First-principles data

[r²SCAN+U] LiFeSi2O6 in C2/c, element: Li: average binding energy of the Li atoms = 5.18 eV/atom, V_avg for 100% Li extraction = 5.18 V, Li-induced volumetric strain with respect to the empty framework = 5.1 %, ΔE vs. competing phases (all Li extracted) = 153 meV per atom, voltage averaged over the extraction of all lithium = 5.18 V
[PBE+U] lithium magnesium vanadium fluoride (LiMgVF7) in C2, No. 5, element: Li: average binding energy of the Li atoms = 4.87 eV/atom, V_avg for 100% Li extraction = 4.87 V, Li-induced volumetric strain with respect to the empty framework = -9.6 %